First-principles data

a-Al₂O₃ with an OH site density of 7.2 sites/nm², reaction MoCl5 → MoCl4* + Cl* at a full inhibitor layer of pivalic acid (bound by tBuCOOH + OH* → C5H9O2* + H2O; 3.6 per nm²), less one molecule per cell,, 1.11 nm² supercell, gas pressure 10 Pa | transition-state theory on rev-vdW-DF2//r2SCAN+rVV10 (remark: not checked against measurements; from a constrained structure, not a true saddle; one patch of a glass that a learned potential made; the constraint may raise the top; the slab has a lower form; with estimated vibrations) | Arrhenius activation energy of the reaction from the adsorbed state (400 °C) 0.79 eV | log10 of the rate constant of the reaction from the adsorbed state in s⁻¹ (400 °C) 4.4 | log10 of the reaction probability per collision (400 °C) -7.9
V_O with NH added, near the amorphous Al₂O₃/amorphous InGaZn₄O₇ interface, a-Al₂O₃ side of interface 1, d = 0.1 Å | r2SCAN (remark: one site in one model; a nearby site is lower; a lower state of another sort isn't counted; a lower structure may be missing; the passivant doesn't stay bonded at the defect; not checked against measurements) | passivation reaction energy (negative if exothermic) exchanging atoms with N2 molecules and H2 molecules (Fermi level at mid-gap of amorphous InGaZn4O7) 0.31 eV | passivation reaction energy (negative if exothermic) from NH3, releasing H2 (Fermi level at mid-gap of amorphous InGaZn4O7) 1.30 eV
InEt3 adsorbed on hydroxylated wurtzite ZnO(0001), with 5.6 bridging OH per nm², coverage 0.92 per nm², reacted: split into InC4H10 (on O) and C2H5 (on Zn), 1 In-C bond opened | rev-vdW-DF2//r2SCAN+rVV10 (remark: not checked against measurements; the slab has an unscreened polarization field; other products may be lower) | reactive adsorption energy from the gas (negative if exothermic) -2.14 eV
the gas-phase dissociative ionization e⁻ + B(vinyl)2 → B(vinyl)⁺ + C2H3 + 2 e⁻ | ωB97M-V//ωB97X-D3(BJ) (remark: not checked against measurements) | thermochemical threshold energy at 0 K 12.57 eV
NiSi [Pnma, no. 62], isolated [100] nanowire with a diameter of 0.42 nm, made, modeled as a periodic Ni₃Si₃ cell of 6 atoms | r2SCAN (remark: partly reconstructed from the ideal cut) | mean change in bond length on relaxing from the ideal cut -1.6 % | largest distance between nuclei across the wire 3.3 Å
clean W(110), reaction MoCp2H2 → C10H11Mo* + H* (by C-H scission; MoCp2H2 = bis(cyclopentadienyl)dihydridomolybdenum) at a full inhibitor layer of bis(dimethylamino)dimethylsilane (bound by SiMe2(NMe2)2 → SiC4H12N* + C2H6N*; 1.3 per nm²), 1.48 nm² supercell, gas pressure 10 Pa | transition-state theory on optB88-vdW//r2SCAN+rVV10 (remark: not checked against measurements; an unconfirmed saddle; other bonds change too; the inhibitors move aside, over an unknown barrier; the top may be a constrained point on the way into the layer; with estimated vibrations) | Arrhenius activation energy of the reaction from the adsorbed state (250 °C) 1.09 eV | log10 of the rate constant of the reaction from the adsorbed state in s⁻¹ (250 °C) 1.5 | log10 of the reverse rate constant in s⁻¹ (250 °C) 4.4 | log10 of the reaction probability per collision (250 °C) -8.8
a-TiO₂ with an OH site density of 4.1 sites/nm², reaction C2H3O2* + H2O → AcOH + OH* at a full inhibitor layer of acetic acid (bound by AcOH + OH* → C2H3O2* + H2O; 4.1 per nm²), 1.46 nm² supercell, gas pressure 10 Pa | transition-state theory on optB88-vdW//r2SCAN+rVV10 (remark: r2SCAN+rVV10 missed its lab check on layers' densities and losses; one patch of a glass that a learned potential made) | log10 of the reverse rate constant in s⁻¹ (250 °C) 12.7 | Arrhenius activation energy of desorption of the gaseous product (250 °C) 1.22 eV | log10 of the rate constant of desorption of the gaseous product in s⁻¹ (250 °C) 5.8 | log10 of the reaction probability per collision (250 °C) -3.7
H-covered Si0.75Ge0.25(001)-2×1, strained to the lattice of Si (−1.0%), reaction H* + H* → H2(g) (recombinative desorption) at neighbouring atoms of two dimers in one row (Ge-H and Ge-H), 2.36 nm² cell | rev-vdW-DF2//r2SCAN+rVV10 (remark: r2SCAN+rVV10 missed its lab check on barriers; one random arrangement of the alloy) | activation barrier 1.35 eV | overall barrier (largest rise from any state to a later one, desorption included) 1.54 eV